{"compound": "reduced-density amorphous InGaZnO4 (ρ = 5.53 g cm⁻³)", "system": "In atom (with a share of the trapped electrons; neighbours O at 2.15, 2.16, 2.21 and 2.23 Å; nearest metal In at 2.89 Å; 2.04 Å from the defect) at an O vacancy (charge 0; the missing O was bonded to 2 In and 1 Ga; nearest metals In at 1.9 Å, In at 2.0 Å, Ga at 2.9 Å, Zn at 3.9 Å and Zn at 4.0 Å)", "method": "r²SCAN", "remark": "not checked against measurements; a learned potential made the glass; with the core hole its sign may differ", "In 1s binding energy shift in the initial-state approximation, relative to the In mean in the pristine film [eV]": 0.19, "ΔEB(In 1s, initial state) with respect to the same site in the defect-free cell [eV]": 0.24}